First-principles data

InZn2Pt2PdZr3 in Amm2 was studied in r2SCAN, where its shear modulus equals 53.2 GPa, its tensile modulus equals 143 GPa, its ν equals 0.34, its density equals 10.4 g cm⁻³, its bulk modulus equals 148 GPa and its universal elastic anisotropy (A_U) equals 0.73. Pd9CoCr2 in P4/mmm was studied in r2SCAN, where its density of states at the Fermi level equals 1.23 per eV per atom. Within r²SCAN shifted to the HSE06 gap, La5O2NS4 in C2/m is found to have a theoretical absorption onset relative to the band gap of 0.61 eV, a direct absorption edge (α = 10 μm⁻¹) of 3.47 eV, an optical absorption coefficient for vertical transitions at a wavelength of 589 nm of 0.00 per μm and a theoretical maximum power conversion efficiency of a 0.5 μm thick solar cell from direct absorption of 4.4 %. Within r2SCAN, europium-151 Mössbauer spectra of Cr2Eu2O7 in C2/m is found to have an isomer shift (IS) at the Eu site relative to EuF3 of -4.2 mm/s. Within r²SCAN+rVV10, Yb2Rb2SbAs in P4mm is found to have a ⟨q_Bader⟩(Rb) of 0.71 e, a ⟨q_Bader⟩(Yb) of 1.27 e, a ⟨q_Bader⟩(Sb) of -1.96 e and a ⟨q_Bader⟩(As) of -2.00 e. Pt6VTi in P4/mmm was studied in r2SCAN, where its density of states at the Fermi level with spin-orbit coupling equals 0.55 per eV per atom and its cohesive energy with SOC equals 5.72 eV per atom. PdIr4Ta5 in P4/mmm was studied in r2SCAN, where its nearest-neighbour Ta–Ir distance equals 2.77 Å and its Pd–Pd nearest-neighbor distance equals 2.85 Å. Sn3InIr2Sr2 in Cm was studied in r2SCAN, where its abs. cross section per particle volume (small sphere in water, 400–700 nm) equals 19 μm²/μm³ and its abs. cross section per particle volume (small sphere in water, 700–1350 nm) equals 7.3 μm²/μm³. Within HSE06, CdLiF3 in P6_322 is found to have a theoretical bandgap of 5.98 eV. CaLa2Cu in P4mm was studied in r2SCAN, where its unscreened Drude plasma frequency ħω_p equals 3.59 eV, its lowest bare plasma energy over all polarisations equals 3.03 eV, its lowest bulk plasmon energy equals 10.05 eV, its quasi-static Q_LSPR (−ε_1/ε_2) at 633 nm equals 0.70, its solar absorptance α_s (opaque) equals 33 % and its daylight transmittance of a 10 nm film equals 30 %. Within r2SCAN, Zn2Ni3Mo in P4/mmm is found to have a reflectance (λ = 450 nm) of 52 %, a reflectance (λ = 550 nm) of 60 %, a reflectance (λ = 633 nm) of 63 % and a reflectance (λ = 650 nm) of 62 %. Ag5Cu3 in P4mm was studied in r2SCAN, where its reflectance (λ = 450 nm) equals 62 %, its reflectance (λ = 550 nm) equals 79 %, its reflectance (λ = 633 nm) equals 90 % and its reflectance (λ = 650 nm) equals 91 %. Within r2SCAN, SnSrLiN in I4mm is found to have a ΔH_f of -0.60 eV per atom. Within r²SCAN+rVV10, La2SeS2 in Immm is found to have an energy above the ground-state hull of 111 meV/atom, a crystal binding energy relative to isolated atoms of 5.84 eV per atom and a density of 4.24 g cm⁻³. Within r²SCAN+U, CrGaCuO4 in P4_122 is found to have a V/N of 10.2 Å^3/atom. Within r2SCAN, SnCr3Na3Se8 in R-3m is found to have a VB effective density of states at room temperature of 9.8e+19 cm^-3, a splitting between the top valence band and the next same-spin band of 0.00 eV and a ΔE to VB top of opposite spin of 0.10 eV.